We ran PET-MAD-S 1.6 (machine-learned potential) on Nb3TaMo4 in P4/mmm and found that its bulk modulus is 158 GPa.

When Al4 In1 Sb5 in I-4 is calculated with PET-OMAD-S (machine-learned potential), the bulk modulus is 49 GPa.